LaSc in P4/mmm, tetragonal
functional: r²SCAN
bare conduction-electron plasma energy E_p: 4.33 eV
minimum unscreened plasma energy over polarizations: 3.98 eV
lowest bulk plasmon energy: 11.24 eV
LSPR quality factor −ε′/ε″ (λ = 633 nm): 0.38
solar-weighted absorptance of an optically thick sample: 37 %
visible transmittance T_vis at a film thickness of 10 nm: 26 %

CaPtAuAl5 in Imm2, orthorhombic
functional: r²SCAN
bare conduction-electron plasma energy E_p: 5.15 eV
minimum unscreened plasma energy over polarizations: 4.90 eV
lowest bulk plasmon energy: 15.17 eV
solar-weighted absorptance of an optically thick sample: 40 %
visible transmittance T_vis at a film thickness of 10 nm: 18 %
hyperbolic bandwidth: 0.00 eV

Mg4Sc3S8 in C2/m
functional: r²SCAN
bare conduction-electron plasma energy E_p: 2.43 eV
minimum unscreened plasma energy over polarizations: 1.66 eV
lowest bulk plasmon energy: 1.12 eV
interband transition threshold: 3.36 eV
width of the transparency window above the plasmon: 2.24 eV
solar-weighted absorptance of an optically thick sample: 78 %

TbCuAs2 in P4/nmm, tetragonal
functional: r²SCAN
bare conduction-electron plasma energy E_p: 5.33 eV
minimum unscreened plasma energy over polarizations: 1.24 eV
lowest bulk plasmon energy: 17.12 eV
solar-weighted absorptance of an optically thick sample: 46 %
visible transmittance T_vis at a film thickness of 10 nm: 38 %
hyperbolic bandwidth: 0.97 eV

Ta4CS5 in C2/m, monoclinic
functional: r²SCAN
bare conduction-electron plasma energy E_p: 2.90 eV
minimum unscreened plasma energy over polarizations: 0.64 eV
lowest bulk plasmon energy: 22.02 eV
solar-weighted absorptance of an optically thick sample: 55 %
visible transmittance T_vis at a film thickness of 10 nm: 27 %
hyperbolic bandwidth: 0.60 eV

GdB6 in Pm-3m, cubic
functional: r²SCAN
bare conduction-electron plasma energy E_p: 4.98 eV
lowest bulk plasmon energy: 1.97 eV
width of the transparency window above the plasmon: 0.00 eV
LSPR quality factor −ε′/ε″ (λ = 633 nm): 0.17
solar-weighted absorptance of an optically thick sample: 49 %
visible transmittance T_vis at a film thickness of 10 nm: 71 %

Th2U2N7 in Fd-3m, cubic
functional: r²SCAN
bare conduction-electron plasma energy E_p: 1.43 eV
lowest bulk plasmon energy: 13.22 eV
solar-weighted absorptance of an optically thick sample: 70 %
visible transmittance T_vis at a film thickness of 10 nm: 57 %
mean imaginary dielectric constant ε₂ due to interband transitions at wavelengths of 800 to 2500 nm: 8.9

Ti3AuC in P21/m, monoclinic
functional: r²SCAN
bare conduction-electron plasma energy E_p: 2.60 eV
minimum unscreened plasma energy over polarizations: 1.83 eV
lowest bulk plasmon energy: 13.90 eV
solar-weighted absorptance of an optically thick sample: 46 %
visible transmittance T_vis at a film thickness of 10 nm: 26 %
hyperbolic bandwidth: 0.00 eV

SrPd3Ga5 in Cmcm, orthorhombic
functional: r²SCAN
bare conduction-electron plasma energy E_p: 4.37 eV
minimum unscreened plasma energy over polarizations: 2.75 eV
lowest bulk plasmon energy: 13.17 eV
LSPR quality factor −ε′/ε″ (λ = 633 nm): 0.63
solar-weighted absorptance of an optically thick sample: 34 %
visible transmittance T_vis at a film thickness of 10 nm: 34 %

Sc3PdPt2Ga3 in P-62m, hexagonal
functional: r²SCAN
bare conduction-electron plasma energy E_p: 4.06 eV
minimum unscreened plasma energy over polarizations: 3.16 eV
lowest bulk plasmon energy: 12.53 eV
solar-weighted absorptance of an optically thick sample: 45 %
visible transmittance T_vis at a film thickness of 10 nm: 19 %
hyperbolic bandwidth: 0.00 eV

Sr3Ga4 in Cmcm, orthorhombic
functional: r²SCAN
bare conduction-electron plasma energy E_p: 2.84 eV
minimum unscreened plasma energy over polarizations: 1.61 eV
lowest bulk plasmon energy: 11.31 eV
LSPR quality factor −ε′/ε″ (λ = 633 nm): 0.28
solar-weighted absorptance of an optically thick sample: 40 %
visible transmittance T_vis at a film thickness of 10 nm: 29 %

SrNi2Rh3 in P6/mmm
functional: r²SCAN
bare conduction-electron plasma energy E_p: 4.61 eV
minimum unscreened plasma energy over polarizations: 4.02 eV
lowest bulk plasmon energy: 9.54 eV
LSPR quality factor −ε′/ε″ (λ = 633 nm): 0.61
solar-weighted absorptance of an optically thick sample: 27 %
visible transmittance T_vis at a film thickness of 10 nm: 17 %

BaNi2Si2 in Cmcm, orthorhombic
functional: r²SCAN
bare conduction-electron plasma energy E_p: 3.21 eV
minimum unscreened plasma energy over polarizations: 2.92 eV
lowest bulk plasmon energy: 11.52 eV
LSPR quality factor −ε′/ε″ (λ = 633 nm): 0.12
solar-weighted absorptance of an optically thick sample: 51 %
visible transmittance T_vis at a film thickness of 10 nm: 36 %

Y2Ru3Zn in R-3m
functional: r²SCAN
bare conduction-electron plasma energy E_p: 4.26 eV
minimum unscreened plasma energy over polarizations: 3.95 eV
lowest bulk plasmon energy: 14.59 eV
LSPR quality factor −ε′/ε″ (λ = 633 nm): 0.32
solar-weighted absorptance of an optically thick sample: 36 %
visible transmittance T_vis at a film thickness of 10 nm: 20 %

WPd4 in R-3m, rhombohedral
functional: r²SCAN
bare conduction-electron plasma energy E_p: 5.88 eV
minimum unscreened plasma energy over polarizations: 3.71 eV
lowest bulk plasmon energy: 23.44 eV
LSPR quality factor −ε′/ε″ (λ = 633 nm): 0.62
solar-weighted absorptance of an optically thick sample: 27 %
visible transmittance T_vis at a film thickness of 10 nm: 17 %

Ca2GaAl2 in C2/m, monoclinic
functional: r²SCAN
bare conduction-electron plasma energy E_p: 3.06 eV
minimum unscreened plasma energy over polarizations: 2.01 eV
lowest bulk plasmon energy: 12.40 eV
solar-weighted absorptance of an optically thick sample: 43 %
visible transmittance T_vis at a film thickness of 10 nm: 19 %
hyperbolic bandwidth: 0.00 eV